{"compound": "ordered Cd0.2Zn0.8Te", "space_group": "P3m1", "system": "n-type conduction", "method": "HSE06+SOC", "Seebeck coefficient α for a doping density of 1e+18/cm³ at 600 K [uV/K]": -321, "Seebeck coefficient α for a doping density of 1e+19/cm³ at 600 K [uV/K]": -149, "Seebeck coefficient α for a doping density of 1e+20/cm³ at 600 K [uV/K]": -76}
{"compound": "zinc scandium gallium oxide ZnScGaO4", "space_group": "R3m", "method": "r2SCAN", "remark": "without LO-TO splitting", "maximum zone-center phonon frequency (no LO-TO splitting) [cm-1]": 665}
{"compound": "Ta2CN", "space_group": "P4/mmm", "system": "C 1s core level", "method": "HSE06", "EB referred to the Fermi level [eV]": 282.97}
{"compound": "P1 Ru1 Se1", "space_group": "P21/c", "system": "hole transport", "method": "HSE06+SOC", "Seebeck coefficient α for a doping density of 1e+18/cm³ at 600 K [uV/K]": 563, "Seebeck coefficient α for a doping density of 1e+19/cm³ at 600 K [uV/K]": 368, "Seebeck coefficient α for a doping density of 1e+20/cm³ at 600 K [uV/K]": 183, "Seebeck coefficient α for a doping density of 1e+21/cm³ at 600 K [uV/K]": 75}
{"compound": "ordered ZnTe0.25Se0.75", "space_group": "R3m", "method": "r2SCAN and r2SCAN+rVV10", "remark": "signs depend on the cell's orientation", "ionic contribution to the Pockels coefficient r33 [pm/V]": 0.00, "ionic contribution to the Pockels coefficient r22 [pm/V]": -0.15, "ionic contribution to the Pockels coefficient r13 [pm/V]": 0.11, "ionic contribution to the Pockels coefficient r51 [pm/V]": 0.09}
{"compound": "lanthanum tin sulfide La2SnS5", "space_group": "Pbam", "method": "HSE06+SOC", "intrinsic σ/τ along the a axis at 300 K [×10¹⁸ per Ω m s]": 1.3e-05, "intrinsic σ/τ along the a axis at 600 K [×10¹⁸ per Ω m s]": 0.011, "intrinsic σ/τ along the a axis at 900 K [×10¹⁸ per Ω m s]": 0.13, "b-axis electrical conductivity per relaxation time σ/τ of the undoped material at 300 K [×10¹⁸ per Ω m s]": 1.3e-05, "b-axis electrical conductivity per relaxation time σ/τ of the undoped material at 600 K [×10¹⁸ per Ω m s]": 0.012, "b-axis electrical conductivity per relaxation time σ/τ of the undoped material at 900 K [×10¹⁸ per Ω m s]": 0.15}
{"compound": "NaCd4P3", "space_group": "R-3m", "method": "r2SCAN+SOC", "remark": "The undoped crystal's own electrons and holes change the coefficient by 10 μV/K or more up to 10¹⁸ per cm³ at 600 K and up to 10¹⁹ at 900 K, and the second set's often at heavier doping and lower temperature too. Those values, of which some even have their sign reversed, hang on the gap, and on giving electrons and holes the same relaxation time. r2SCAN usually makes a gap too narrow. HSE06 gives these bands a gap of 0.65 eV", "intrinsic σ/τ along the a axis at 300 K [×10¹⁸ per Ω m s]": 0.0011, "intrinsic σ/τ along the a axis at 600 K [×10¹⁸ per Ω m s]": 0.12, "intrinsic σ/τ along the a axis at 900 K [×10¹⁸ per Ω m s]": 0.73, "relaxation-time-normalized electrical conductivity of the undoped crystal parallel to the c axis at 300 K [×10¹⁸ per Ω m s]": 0.00033, "relaxation-time-normalized electrical conductivity of the undoped crystal parallel to the c axis at 600 K [×10¹⁸ per Ω m s]": 0.031, "relaxation-time-normalized electrical conductivity of the undoped crystal parallel to the c axis at 900 K [×10¹⁸ per Ω m s]": 0.15}
{"compound": "copper mercury indium telluride CuHgInTe3", "space_group": "Cm", "method": "r2SCAN+rVV10", "mean force-constant self-term for Cu [N/m]": 66, "mean force-constant self-term for Hg [N/m]": 63, "mean force-constant self-term for In [N/m]": 111, "mean force-constant self-term for Te [N/m]": 113}
{"compound": "barium magnesium copper phosphide Ba2Mg2CuP3", "space_group": "P63/mmc", "system": "at 600 K", "method": "r2SCAN", "ω at 50% κph accumulation (100 nm grains) [cm-1]": 84, "ω at 90% κph accumulation (100 nm grains) [cm-1]": 213}
{"compound": "Ca2 La3 O14 Sb3", "space_group": "R-3m", "method": "r2SCAN", "Fröhlich coupling constant α for electrons": 1.99, "binding energy of the electron polaron [meV]": 124, "polaron-renormalized electron effective mass [m_0]": 0.64, "averaged LO-phonon energy ELO [meV]": 60}
{"compound": "YHf2F11", "space_group": "Ibam", "method": "r2SCAN", "maximum phonon frequency [cm-1]": 679, "mean phonon frequency [cm-1]": 278, "ΘD from the first moment of the phonon DOS [K]": 534, "widest phononic band gap [cm-1]": 50, "vibrational energy at 0 K [meV per atom]": 51.8, "specific heat capacity at constant volume cV (T = 298 K) [J/g·K]": 0.448}
{"compound": "Ge3 Na1 P3", "space_group": "Pmc21", "system": "at 600 K", "method": "r2SCAN", "third-order anharmonic force in classically sampled thermal configurations as a percent of the harmonic force": 23, "percentage of the inverse lifetime of heat-carrying phonons due to four-phonon collisions": 23, "100 × κC/(κP + κC)": 8}